First-principles data

We ran PET-OMat-S (machine-learned potential) on the (10-10) surface of AlCu [R-3m] (5.6 Å film) and found that its surface energy is 1.11 J/m².
We ran r2SCAN+rVV10 on a bismuth orthovanadate(100) slab [P4/nbm] (8.4 Å slab) and found that its surface energy is 0.50 J/m².
When a NbMoAs2(11-20) slab [P-6m2] (7.9 Å slab) is calculated with DFT (PBEsol), the surface energy is 1.41 J/m².
We ran DFT (LDA) on a Ge2N2O(010) slab [Cmc21] (11.6 Å slab) (remark: doubtful: it includes the strain energy of another functional's geometry) and found that its surface energy is 1.75 J/m².
We ran DFT (PBEsol) on a MnCoP(010) slab [Pnma] (6.8 Å slab) and found that its surface energy is 2.57 J/m².
We ran DFT (PBE) on a NiCuAl(11-20) slab [P3m1] (5.3 Å slab) (remark: doubtful: it includes the strain energy of another functional's geometry) and found that its surface energy is 1.71 J/m².
We ran DFT (r2SCAN) on a fluorite-type barium dichloride(111) slab (8.5 Å slab) and found that its surface energy is 0.22 J/m².
We ran DFT (PBEsol) on the (0001) surface of trigonal Te [P3121] (7.9 Å film) and found that its surface energy is 0.75 J/m².
When a PbSi9(11-20) slab [R3m] (4.0 Å slab) is calculated with DFT (PBE), the surface energy is 0.84 J/m².
We ran DFT (PBE) on a 9R-zinc(II) sulfide(11-20) slab [R3m] (5.6 Å slab) and found that its surface energy is 0.49 J/m².
We ran DFT (PBE) on the (100) surface of FeVSi2 [P21] (9.1 Å film) (remark: doubtful: it includes the strain energy of another functional's geometry) and found that its surface energy is 2.29 J/m².
We ran DFT (PBE) on the (100) surface of FeB-type TiSi [Pnma] (9.8 Å film) and found that its surface energy is 2.31 J/m².
When a WGeSi(001) slab [Cmcm] (11.6 Å slab) is calculated with DFT (PBE), the surface energy is 1.89 J/m².
When a TaNbC2(11-20) slab [P-6m2] (7.5 Å slab) is calculated with DFT (LDA), the surface energy is 2.93 J/m².
We ran DFT (PBEsol) on a Hf4PtCd(100) slab [C2/m] (17.3 Å slab) (remark: doubtful: it includes the strain energy of another functional's geometry) and found that its surface energy is 2.69 J/m².
We ran revPBE+D3 on a trimagnesium diphosphide(111) slab [Pn-3m] (10.4 Å slab) (remark: doubtful: it includes the strain energy of another functional's geometry) and found that its surface energy is 0.64 J/m².
We ran RPBE on an Al2PAs(11-20) slab [R3m] (5.9 Å slab) (remark: doubtful: it includes the strain energy of another functional's geometry) and found that its surface energy is 0.72 J/m².
We ran MACE-MPA-0 (machine-learned potential) on an InGaAlAs3(010) slab [Imm2] (6.2 Å slab) and found that its surface energy is 0.55 J/m².
When the (11-20) surface of CdZn4S5 [R3m] (3.8 Å film) is calculated with DFT (LDA) (remark: doubtful: it includes the strain energy of another functional's geometry), the surface energy is 0.56 J/m².
When a Pt2Si3(0001) slab [P63/mmc] (12.1 Å slab) is calculated with DFT (PBEsol) (remark: doubtful: it includes the strain energy of another functional's geometry), the surface energy is 1.31 J/m².
We ran PET-OMat-S (machine-learned potential) on a CoPdNi(11-20) slab [P3m1] (6.5 Å slab) and found that its surface energy is 1.85 J/m².
We ran DFT (PBE) on the (11-20) surface of HfZrC2 [R-3m] (8.3 Å film) and found that its surface energy is 3.40 J/m².
We ran LAK on a MgBe2As2(11-20) slab [P-3m1] (11.3 Å slab) (remark: doubtful: it includes the strain energy of another functional's geometry) and found that its surface energy is 0.64 J/m².
We ran MACE-MPA-0+D3(BJ) (machine-learned potential) on an aluminium tantalate(001) slab [P2/c] (7.4 Å slab) and found that its surface energy is 1.67 J/m².